When Sc8CN3S4 (R-3m) is calculated with r2SCAN meta-GGA, the volume is 14.5 Å³ per atom.
When SrYAuSe₃ (C2/m) is calculated with r2SCAN+rVV10, the volume is 25.6 Å³ per atom.
When La₂ScIn₂ (C2/m) is calculated with r2SCAN meta-GGA, the volume is 31.3 Å³ per atom.
We ran r2SCAN meta-GGA on LaPdAg (Pnma) and found that its volume is 22.7 Å³ per atom.
When LiZrP (I4/mmm) is calculated with r2SCAN meta-GGA, the volume is 16.0 Å³ per atom.
We ran r2SCAN+U on CaVSb₂O₈ (Cmmm) and found that its volume is 11.8 Å³ per atom.
We ran r2SCAN meta-GGA on YNiCuAl (R3m) and found that its volume is 17.2 Å³ per atom.
We ran r2SCAN meta-GGA on NbNiB₃ (Cmcm) and found that its volume is 8.8 Å³ per atom.